At the r2SCAN ΔSCF on r2SCAN+rVV10 geometries level, a Hf atom (bonded to 3 N and C, and to 2 Ir of the surface) of intact adsorbed HfCp(NMe2)3 on uncovered (111) face of iridium (at a coverage of 0.98/nm²) (remark: its lab check passed, but had no case like this; partly dissociated, with a bond stretched by over 18%; its calibration, in a metal, may not carry over; less sure for a transition metal in a compound) shows a Hf 4f7/2 core-level binding energy relative to E_F (calibrated against one experimental peak) of 15.18 eV. According to rev-vdW-DF2, an ordered monolayer of the sulfonic acid C8H18O3S (R-SO3H → RSO3* + ½ H2, R = octyl) on clean Au(111) single-crystal surface (surface density 3.43 molecules per nm², 1 in each cell) (remark: not checked against measurements; without the herringbone reconstruction) has a per-molecule reaction energy ΔE_r (from the uncoated surface and gaseous reactant, ΔE_r < 0 favorable) of -0.64 eV, an energy change per unit area on reaction of the gas with the uncoated surface (negative if energy is released) of -2.2 eV/nm² and a work function Φ of the uncoated substrate of 5.46 eV. According to HSE06 + one-dimensional multiphonon theory, the Ni_Y defect in cubic Y2O3 [Ia-3] (6-fold O-coordinated Y site, mean distance 2.28 Å, total magnetic moment 2 μB for q = -1 and 1 μB for q = -2, metastable configuration for q = -1) (remark: one vibration describes it poorly; such values missed their lab check badly, and real capture can be far faster) has a direct multiphonon electron capture cross-section at 300 K, charge state -1 of 1.3e-17 cm², a direct multiphonon electron capture cross-section at 150 K, charge state -1 of 2.5e-18 cm², a direct multiphonon electron capture cross-section at 450 K, charge state -1 of 2.7e-17 cm², an electron capture coefficient C_n at 300 K by direct multiphonon capture, initial charge state -1 of 2.2e-10 cm³/s and an apparent activation energy for thermally activated electron capture, from σ_n(T) near 300 K, capture at charge -1 of 0.05 eV. According to r2SCAN on HSE06 geometries, the (La_Al + Zn_Al) complex in sapphire (Al2O3) (charge 0, spin 1/2, about C1 symmetry, nucleus: O with 4 Al at 1.85 to 1.98 Å, 2.54 Å from the atom with the most spin) has a ¹⁷O quadrupole coupling constant of 2.00 MHz and a net spin within the atom's Voronoi cell of 0.040 electrons.